Calculations on the etch step (*O)SiF3 + H2S(g) → *OH + SiF3(SH)(g) (H2S breaking the last Si-O back bond; once the site has reacted with 2 HF) on OH-terminated SiO2(101) (α-cristobalite, single silanols, 4.9 OH nm⁻²) (1.63 nm² surface cell) with r2SCAN+rVV10 yield an E_HOMO − E_vac of the slab before reaction of -8.26 eV, a slab LUMO energy vs. vacuum before the reaction step of -1.62 eV and a transition-state shift in the cell's outward dipole moment, referenced to the surface before the step of -0.17 e Å.

Calculations on the etch step (*Si)(*SiH)2SiF + HF(g) + HF(g) → (*Si)(*SiH)SiF2 + *SiH2 + HF(g) (HF breaking the Si-Si chain bond, with a second HF as the proton's relay) on H-covered Si(110) with one adatom bound to each topmost Si (1.25 nm² surface cell) with r2SCAN+rVV10 (remark: its k-points omit Γ, so the gap may be too wide) yield an E_HOMO − E_vac of the slab before reaction of -5.45 eV, a slab LUMO energy vs. vacuum before the reaction step of -3.37 eV and a highest occupied energy level of the slab relative to vacuum after the reaction step and removal of any gaseous product of -5.50 eV.